Q: What does rev-vdW-DF2 give for MoF2(ads) → MoF(ads) + F(ads) on Mo(110) at a F precoverage of 3.6 nm⁻² (slab cell with a surface area of 1.12 nm²)?
A: The molybdenum-fluorine distance in the activated complex (bond being broken) is 2.95 Å, the modulus of the imaginary harmonic frequency of the transition structure on a rigid slab is 100 cm^-1, the net charge on the adsorbate at the saddle point (Bader partitioning) is -0.99 e and the zero-point energy contribution to the forward activation barrier is -0.03 eV.

Task: estimate the rev-vdW-DF2 result for the reaction Mo(HF)(NH)F2* → Mo(NH)F2* + HF* on Mo/N-terminated β-Mo2N(001).
Answer: molybdenum-fluorine distance in the activated complex (bond being broken) 2.88 Å, modulus of the imaginary harmonic frequency of the transition structure on a rigid slab 92 cm^-1, net charge on the adsorbate at the saddle point (Bader partitioning) -0.91 e and zero-point energy contribution to the forward activation barrier -0.05 eV